Compound	Symmetry	Theory	Interband onset [eV]	Sunlight absorbed by an opaque piece [%]	Daylight through a 10 nm film [%]	Width of hyperbolic range [eV]	Mean interband ε2 from 800 to 2500 nm
LiSnN	C2/m, no. 12	r2SCAN+rVV10	0.55	67	48	0.00	4.9